DFT results

orthorhombic HfTiV2O8 (Imm2, no. 44), +0.8% isotropic strain within the (001) plane / LDA / electronic DOS in a window of about ±0.4 eV centered on the Fermi energy 0.377 states/eV per atom / DOS spin polarization near E_F 68.68 % / largest on-site spin moment 0.744 Bohr magnetons / strain energy E_s 1.547 meV per atom / mean in-plane normal stress in the tension-positive convention 3.283 GPa
hexagonal TiMoS4 (P-6m2, no. 187) / LDA / second-order elastic constant C44 13.81 GPa